| compound | space group | method | remark | formation energy [eV/atom] |
|---|---|---|---|---|
| NaCrSe2 | R-3m, #166 | DFT-PBEsol | - | -0.8 |
| Ga5AlAs4Sb2 | P3m1, #156 | PET-OMat-S (machine-learned potential) | - | -0.3 |
| SiGe11 | C222, #21 | DFT-PBEsol | - | 0.0 |
| ZrW2TiC4 | C2/m, #12 | DFT-PBEsol | - | -0.5 |
| La2InTe | Imma, #74 | DFT-r2SCAN | doubtful: it includes the strain energy of another functional's geometry | -1.2 |
| CdNi2Al | P4/mmm, #123 | DFT (LDA) | - | -0.4 |
| RbReO3Cl | P21/m, #11 | DFT-PBEsol | doubtful: it relaxed to a cell whose proportions differ from the given one's by over 8% | -1.5 |
| BaPdAs | P-6m2, #187 | DFT (LDA) | - | -0.9 |
| HfTiIr4Zn2 | I4mm, #107 | DFT-PBEsol | - | -0.6 |
| Pd2CuGe | Fm-3m, #225 | DFT-PBEsol | - | -0.3 |
| Rb2PbF2I4 | I4/mmm | SCAN+rVV10 | doubtful: it includes the strain energy of another functional's geometry | -1.5 |
| NpNi2 | R-3m, #166 | DFT-PBEsol | - | -0.1 |
| VCu2 | Cmcm, #63 | RPA@r2SCAN | - | 0.2 |
| Sn3Cd3Se5Te | P4mm, #99 | PET-OMAD-S (machine-learned potential) | - | -0.4 |
| V6NiGa | Pm-3, #200 | DFT-PBEsol | - | -0.2 |
| Au7AgPdSn3 | Imm2 | optPBE-vdW | doubtful: it includes the strain energy of another functional's geometry | -0.1 |
| CaNi2Sb2 | I4/mmm | DFT-r2SCAN | - | -0.5 |
| Ce4CuIn3 | P4/mmm, #123 | DFT-r2SCAN | - | -0.3 |
| ZrSeTe | P21/m, #11 | r2SCAN+D3(BJ) | - | -1.3 |
| CaGeAs2 | I-42d | OFR2 | - | -0.5 |
| Hf5Fe4Au | P4/mmm | DFT-PBEsol | - | -0.4 |
| TiTcNiAl | F-43m, #216 | DFT-r2SCAN | - | -0.6 |
| CoAuCu4Sn6 | P-3m1, #164 | DFT (LDA) | doubtful: it includes the strain energy of another functional's geometry | -0.1 |
| MgTiRh4Zn2 | P4/mmm, #123 | DFT-HSE06 | doubtful: it includes the strain energy of another functional's geometry | -0.8 |